Computed values

1. amorphous SiO₂ with 4.1 OH/nm², MoCl5 adsorbed on a full inhibitor layer of bis(dimethylamino)dimethylsilane (bound by SiMe2(NMe2)2 + H* → SiC4H12N* + C2H7N; 2.1 per nm²), 1.45 nm² supercell: transition-state theory on r2SCAN+rVV10 (remark: not checked against measurements; one patch of a glass that a learned potential made; the slab has a lower form; with estimated vibrations) Arrhenius activation energy of molecular desorption (400 °C) 0.96 eV, log10 of the prefactor of molecular desorption in s⁻¹ (400 °C) 18.2, log10 of the rate constant of molecular desorption in s⁻¹ (250 °C) 8.9, log10 of the rate constant of molecular desorption in s⁻¹ (400 °C) 11.0, log10 of the rate constant of molecular desorption in s⁻¹ (550 °C) 12.3
2. clean ruthenium (0001) surface, trichloro(cyclopentadienyl)hafnium adsorbed on a full inhibitor layer of bis(dimethylamino)dimethylsilane (bound by SiMe2(NMe2)2 → SiC6H17N2* + ½ H2; 1.9 per nm²), less one molecule per cell,, 1.57 nm² supercell: transition-state theory on optB88-vdW//r2SCAN+rVV10 (remark: not checked against measurements; with estimated vibrations) Arrhenius activation energy of molecular desorption (250 °C) 1.97 eV, log10 of the rate constant of molecular desorption in s⁻¹ (150 °C) -4.3, log10 of the rate constant of molecular desorption in s⁻¹ (250 °C) 0.2, log10 of the rate constant of molecular desorption in s⁻¹ (350 °C) 3.2
3. amorphous HfO₂ with 6.7 OH/nm², benzaldehyde adsorbed, 1.19 nm² supercell: transition-state theory on ωB97M-V//r2SCAN+rVV10 (remark: not checked against measurements; one patch of a glass that a learned potential made) Arrhenius activation energy of molecular desorption (250 °C) 1.35 eV, log10 of the rate constant of molecular desorption in s⁻¹ (150 °C) 1.9, log10 of the rate constant of molecular desorption in s⁻¹ (250 °C) 5.0, log10 of the rate constant of molecular desorption in s⁻¹ (350 °C) 7.1, log10 of the rate constant of molecular desorption in s⁻¹ (450 °C) 8.6
4. clean tungsten (110) surface, trimethylamine adsorbed, 1.13 nm² supercell: transition-state theory on optB88-vdW//r2SCAN+rVV10 (remark: not checked against measurements) Arrhenius activation energy of molecular desorption (250 °C) 1.16 eV, log10 of the rate constant of molecular desorption in s⁻¹ (150 °C) 3.1, log10 of the rate constant of molecular desorption in s⁻¹ (250 °C) 5.8, log10 of the rate constant of molecular desorption in s⁻¹ (350 °C) 7.6, log10 of the rate constant of molecular desorption in s⁻¹ (450 °C) 8.8
5. clean copper (111) surface, trichloro(cyclopentadienyl)hafnium adsorbed on a full inhibitor layer of acetylacetone (enol) (bound by Hacac → C5H7O2* + ½ H2; 2.7 per nm²), 1.48 nm² supercell: transition-state theory on r2SCAN+rVV10 (remark: not checked against measurements; it binds more strongly between the inhibitors; rates may be too high at low temperature; the inhibitors move aside, over an unknown barrier; with estimated vibrations) Arrhenius activation energy of molecular desorption (250 °C) 0.87 eV, log10 of the prefactor of molecular desorption in s⁻¹ (250 °C) 18.2, log10 of the rate constant of molecular desorption in s⁻¹ (150 °C) 7.8, log10 of the rate constant of molecular desorption in s⁻¹ (250 °C) 9.8, log10 of the rate constant of molecular desorption in s⁻¹ (350 °C) 11.1
6. a-Si₃N₄ slab terminated by NH₂ (4.3 nm⁻²) and NH (4.3 nm⁻²), WCl5 adsorbed on a full inhibitor layer of acetic acid (bound by AcOH + NH2* → C2H3O2* + NH3; 4.3 per nm²), less one molecule per cell,, 1.16 nm² supercell: transition-state theory on r2SCAN+rVV10 (remark: not checked against measurements; one patch of a glass that a learned potential made; the slab has a lower form; with estimated vibrations) Arrhenius activation energy of molecular desorption (400 °C) 1.32 eV, log10 of the prefactor of molecular desorption in s⁻¹ (400 °C) 18.1, log10 of the rate constant of molecular desorption in s⁻¹ (250 °C) 5.4, log10 of the rate constant of molecular desorption in s⁻¹ (400 °C) 8.2, log10 of the rate constant of molecular desorption in s⁻¹ (550 °C) 10.0
7. clean molybdenum (110) surface, triethylaluminium adsorbed on a full inhibitor layer of aniline (bound by aniline → C6H6N* + ½ H2; 2.6 per nm²), less one molecule per cell,, 1.54 nm² supercell: transition-state theory on r2SCAN+rVV10 (remark: not checked against measurements; with estimated vibrations) Arrhenius activation energy of molecular desorption (250 °C) 2.29 eV, log10 of the prefactor of molecular desorption in s⁻¹ (250 °C) 19.9, log10 of the rate constant of molecular desorption in s⁻¹ (150 °C) -7.4, log10 of the rate constant of molecular desorption in s⁻¹ (250 °C) -2.2, log10 of the rate constant of molecular desorption in s⁻¹ (350 °C) 1.3
8. amorphous Al₂O₃ with 7.2 OH/nm², SiHCl3 adsorbed, 1.11 nm² supercell: transition-state theory on r2SCAN+rVV10 (remark: not checked against measurements; includes a surface proton's move; one patch of a glass that a learned potential made; the slab has a lower form) Arrhenius activation energy of molecular desorption (250 °C) 0.89 eV, log10 of the prefactor of molecular desorption in s⁻¹ (250 °C) 17.6, log10 of the rate constant of molecular desorption in s⁻¹ (150 °C) 7.0, log10 of the rate constant of molecular desorption in s⁻¹ (250 °C) 9.0, log10 of the rate constant of molecular desorption in s⁻¹ (350 °C) 10.4, log10 of the rate constant of molecular desorption in s⁻¹ (450 °C) 11.4
9. bare TiN(100) slab, bis(cyclopentadienyl)ruthenium adsorbed on a full inhibitor layer of 3-hexyne (bound by hexyne → C6H9* + ½ H2; 2.8 per nm²), 1.78 nm² supercell: transition-state theory on r2SCAN+rVV10 (remark: not checked against measurements; its electronic state is in doubt; with estimated vibrations) Arrhenius activation energy of molecular desorption (250 °C) 0.55 eV, log10 of the prefactor of molecular desorption in s⁻¹ (250 °C) 16.3, log10 of the rate constant of molecular desorption in s⁻¹ (150 °C) 9.7, log10 of the rate constant of molecular desorption in s⁻¹ (250 °C) 11.0, log10 of the rate constant of molecular desorption in s⁻¹ (350 °C) 11.8
10. amorphous Ta2O5 with 4.7 OH per nm², carrying the product of O-H* + Ru(tmm)(CO)3 → O-Ru(CO)3(tmm·H)*, H2 adsorbed, 1.27 nm² cell: transition-state theory on rev-vdW-DF2//r2SCAN+rVV10 (remark: not checked against measurements; one patch of a glass that a learned potential made; the slab has a lower form) Arrhenius activation energy of molecular desorption (250 °C) 0.17 eV, log10 of the rate constant of molecular desorption in s⁻¹ (150 °C) 10.5, log10 of the rate constant of molecular desorption in s⁻¹ (250 °C) 10.9, log10 of the rate constant of molecular desorption in s⁻¹ (350 °C) 11.1, log10 of the rate constant of molecular desorption in s⁻¹ (450 °C) 11.3